Simulation summary

r2SCAN gives neutral interstitial copper in ordered In0.25Ga0.75As0.75Sb0.25 (Amm2) (periodic cell with 32 atoms) a greatest distance moved by any host atom of 0.088 Å.
r2SCAN gives a neutral Zn interstitial in Zn4SeTe3 (P3m1) (32-atom cell) a greatest distance moved by any host atom of 0.188 Å.
r2SCAN gives neutral interstitial boron in hafnium tantalum carbide (Hf5Ta2C7) (P-1) (periodic cell with 28 atoms) a greatest distance moved by any host atom of 0.429 Å.
r2SCAN predicts that a neutral O interstitial in Hf3Pd4 (R-3) (28-atom cell) has a greatest distance moved by any host atom of 0.280 Å.
PBEsol gives a neutral B interstitial in Ta2VN3 (P-6m2) (24-atom cell) a greatest distance moved by any host atom of 0.072 Å.
HSE06 predicts that a neutral O interstitial in NaCuS (P63/mmc) (24-atom cell) has a greatest distance moved by any host atom of 0.235 Å.
PBEsol gives a neutral vacancy on the oxygen sublattice (5-fold site) in barium lanthanum iron oxide (Ba3LaFe2O9) (P-3m1) (periodic cell with 30 atoms) a greatest distance moved by any host atom of 0.175 Å.
r2SCAN predicts that neutral interstitial copper in LiSbS2 (R-3) (periodic cell with 48 atoms) has a greatest distance moved by any host atom of 3.966 Å.
r2SCAN gives neutral aluminum on the nickel site in Hf4NiAl intermetallic (I422) (periodic cell with 24 atoms) a greatest distance moved by any host atom of 0.069 Å.
r2SCAN gives a neutral lanthanum interstitial in lanthanum aluminum oxide (La6Al2O) (Fm-3m) (periodic cell with 36 atoms) a greatest distance moved by any host atom of 1.812 Å.
r2SCAN predicts that neutral interstitial lithium in lutetium fluoride (LuF3) (Pm-3m) (periodic cell with 32 atoms) has a greatest distance moved by any host atom of 0.527 Å.
r2SCAN predicts that neutral interstitial aluminum in orthorhombic Cd2SnO4 (periodic cell with 28 atoms) has a greatest distance moved by any host atom of 1.067 Å.
r2SCAN gives a neutral Cu interstitial in CdHgZnS3 (P3m1) (24-atom cell) a greatest distance moved by any host atom of 0.661 Å.
r2SCAN gives neutral interstitial nitrogen in hafnium iron germanide (Hf6FeGe2) (P31m) (periodic cell with 27 atoms) a greatest distance moved by any host atom of 0.719 Å.
r2SCAN predicts that a neutral scandium interstitial in scandium selenide (Sc2Se) (P-3m1) (periodic cell with 27 atoms) (remark: doubtful: a label or description may not fit the structure that was computed) has a greatest distance moved by any host atom of 2.534 Å.
r2SCAN gives a neutral palladium interstitial in Sr2PdIn2Sn4 intermetallic (I4/mmm) (periodic cell with 36 atoms) a greatest distance moved by any host atom of 0.344 Å.
r2SCAN predicts that a neutral F interstitial in KBrF4 (I4/mcm) (24-atom cell) has a greatest distance moved by any host atom of 0.289 Å.
r2SCAN+D3(BJ) predicts that a neutral Se interstitial in Hf3TiSe8 (R-3m) (24-atom cell) (remark: doubtful: the cell, or its vacuum, may be too small for this result) has a greatest distance moved by any host atom of 0.877 Å.
PBEsol gives a neutral aluminum interstitial in cerium platinum aluminum germanide (CePtAl4Ge2) (R-3m) (periodic cell with 32 atoms) a greatest distance moved by any host atom of 0.187 Å.
r2SCAN predicts that a neutral Cd interstitial in CdIn2GeN4 (I-42m) (32-atom cell) has a greatest distance moved by any host atom of 1.236 Å.
r2SCAN gives neutral interstitial carbon in zirconium rhodium germanide (ZrRh6Ge4) (P-6m2) (periodic cell with 33 atoms) a greatest distance moved by any host atom of 0.293 Å.
r2SCAN gives a neutral B interstitial in Pt6AuSn (P4/mmm) (32-atom cell) a greatest distance moved by any host atom of 0.171 Å.
r2SCAN gives a neutral vacancy on the titanium sublattice in Ti2WCo intermetallic (P4/mmm) (periodic cell with 32 atoms) a greatest distance moved by any host atom of 0.228 Å.
r2SCAN gives a neutral nitrogen interstitial in indium gallium nitride (InGa6N7) (R3) (periodic cell with 28 atoms) a greatest distance moved by any host atom of 0.619 Å.